Simulation summary

1. elpasolite Cs2NaScCl6: DFT (r2SCAN) calculated density 3.12 g/cm^3, atomization energy per atom 3.83 eV per atom
2. NbReO6 (space group P-421m), (001) facet: r²SCAN+rVV10 surface energy σ 0.18 J m-2